Computed values

| Compound | Symmetry | Case | Method | Calculated bandgap [eV] |
|---|---|---|---|---|
| tetragonal InGaSbAlAs<sub>4</sub> | #82 | - | HSE06 | 0.0 |
| tetragonal WRu<sub>3</sub> | #139 | (100) facet, 7.6 Å slab | HSE06 | 0.0 |
| hexagonal Nb<sub>4</sub>AgSnC<sub>2</sub> | #187 | - | TM | 0.0 |
| orthorhombic Hf<sub>2</sub>TiN | #71 | - | HSE06 | 0.0 |